Simulation summary

trigonal Al2LaSi2 (No. 164), (0001)-plane biaxial strain: +3%, cell clamped out of plane / r2SCAN-L / calculated VBM–CBM gap: 0.00 eV
GaAl2BP4 (Pm) / DD-r2SCANH / calculated VBM–CBM gap: 1.85 eV
monoclinic Au2ClCsHRb3 (No. 6) / DFT-HSE06 / calculated VBM–CBM gap: 3.00 eV
Zr3Sn2S5Se5 (P3m1) / B1WC / calculated VBM–CBM gap: 1.03 eV
tetragonal CHN (I4mm), at 1.5 GPa / TASK / calculated VBM–CBM gap: 7.94 eV
monoclinic CrCuSe4 (No. 10) / PBEsol+SOC / calculated VBM–CBM gap: 0.00 eV
tetragonal AlCoCu (No. 107), uniaxial [110] strain of -3.6% / DFT-HSE06 / calculated VBM–CBM gap: 0.00 eV
hexagonal AsCaCdH (No. 186) / GW (G0W0 from HSE06) / calculated VBM–CBM gap: 2.28 eV
YSc2In2N5 (Cm) / MVS / calculated VBM–CBM gap: 1.73 eV
TiPt2Se6 (P-3m1), at 4 GPa / MS-B86bl / calculated VBM–CBM gap: 0.00 eV
tetragonal SnC (tin carbide) (No. 136) / DFT-HSE06 / calculated VBM–CBM gap: 1.91 eV
rhombohedral GaIn4MgO8 (No. 160) / DFT-HSE06 / calculated VBM–CBM gap: 0.00 eV
monoclinic HfLi2Na2O4 (No. 12) / DFT-HSE06 / calculated VBM–CBM gap: 4.92 eV
Ir2RhP3I5Cl (Cm) / HISS / calculated VBM–CBM gap: 1.05 eV
tetragonal Ge2O8TaY (No. 119) / DD-RSH-CAM / calculated VBM–CBM gap: 6.72 eV
cubic InNi2 (No. 227) / DFT-HSE06 / calculated VBM–CBM gap: 0.00 eV